Calculated properties

Task: estimate the r2SCAN meta-GGA result for an In atom (bonded to 6 O; 3.94 Å from the defect) at an O vacancy holding one H (charge +1; as H on metal; the missing O was bonded to 2 In and 2 Zn; nearest metals Zn at 1.9 Å, In at 2.0 Å, In at 2.4 Å, Zn at 2.5 Å and Zn at 3.8 Å) in InGaZnO₄ in the amorphous phase (remark: such values missed their lab check, which had only other elements; a learned potential made the glass).
Answer: quadrupole coupling constant C_Q of ¹¹⁵In -106 MHz and quadrupole asymmetry parameter η 0.68